β-MgCl2 [P-3m1], sheet, 1 layer
functional: rVV10
E_vac − E_CBM: 2.49 eV

SnGeSe2 [Pmc21], sheet, 2 layers
functional: rev-vdW-DF2
remark: doubtful
E_vac − E_CBM: 4.16 eV